Calculated properties

At the an optimally tuned hybrid with spin-orbit coupling level, Li4AgI5 (I-4) shows a calculated band gap of 6.02 eV.

At the r²SCAN level, CuVSe2 (I-42d) shows a calculated smallest valence-to-conduction band separation at the same k-point of 0.37 eV.

At the r²SCAN level, NaCoFeO3 (Cc, No. 9) shows a net spin moment of 0.00 μB/atom.

According to r²SCAN, K6Pr4Te5 (P-3m1, No. 164) has a mass per unit volume of 3.32 g/cm³, an E_hull (compound itself excluded from the hull) of 62 meV atom⁻¹ and a density of states at the Fermi level of 0.52 per eV per atom.

According to r²SCAN, K2Hg3S4 (Ibam, No. 72) has an E_form of -0.69 eV/atom.

According to r²SCAN, Mn2CoIn (Imm2) has a mass per unit volume of 7.78 g/cm³, a cohesion energy of 3.44 eV/atom and a density of states at the Fermi level of 0.35 per eV per atom.

According to r²SCAN, SrFe4B4 (P42/n, No. 86) has a largest site-resolved magnetic moment of 1.82 μB, a magnetisation μ0M of 0.00 T, an absolute DOS spin polarization at EF of 0.0 % and an energy by which FM order is favored over the best competing order of -68 meV per magnetic atom.

At the r2SCAN+rVV10 level, CdSi5P5Cl2 (P3m1, No. 156) shows a modulus of elasticity in shear of 25 GPa and a tensile modulus of 62 GPa.

At the r²SCAN level, Pb2Fe2O5 (I4/mmm, No. 139) shows a r2SCAN saturation magnetization μ_0M_s of 0.00 T.

According to r2SCAN+U, LiV2O5F (Cm, No. 8) has an atomic volume of 11.3 Å^3/atom.

At the r2SCAN+rVV10 level, cubic cesium zirconium iodide shows an energy required to liberate iodine as a solid of 1.42 eV per I atom and a first-stage gravimetric iodine release capacity of 11.3 %.

At the r²SCAN level, KScS2 (R-3m, No. 166) shows a mass per unit volume of 2.67 g/cm³ and a cohesion energy of 4.73 eV/atom.